Computed values

[HSE06 on r²SCAN geometries] a-InGaO (In:Ga = 2:1), O atom (bonded to 1 In and 3 Ga at 1.95 to 2.27 Å), quenched structure 2, no defects (remark: such values missed their lab check; a learned potential made the glass): quadrupole coupling C_Q of ¹⁷O = -2.56 MHz
[r²SCAN with semicore states] amorphous oxide with a metal composition of In:Ga:Zn = 5:1:6, O atom (bonded to 3 In and 1 Zn at 1.93 to 2.41 Å), quenched structure 4, no defects (remark: such values missed their lab check; a learned potential made the glass; the sign means little, as η is near 1): quadrupole coupling C_Q of ¹⁷O = -2.25 MHz
[HSE06 on r²SCAN geometries] amorphous oxide with a metal composition of In:Ga:Zn = 5:1:3, O atom (bonded to 3 In; 1.69 Å from the defect) at interstitial H (charge +1; as a hydroxyl; nearest metals In at 2.5 Å, In at 2.5 Å, In at 3.0 Å, In at 3.0 Å and In at 3.0 Å) (remark: such values missed their lab check; a learned potential made the glass): quadrupole coupling C_Q of ¹⁷O = 3.19 MHz
[HSE06 on r²SCAN geometries] amorphous In-Ga-Zn oxide (In:Ga:Zn = 2:1:2), O atom (bonded to 4 In at 2.12 to 2.17 Å), defect-free, quenched sample 3 (remark: such values missed their lab check; a learned potential made the glass): quadrupole coupling C_Q of ¹⁷O = 1.12 MHz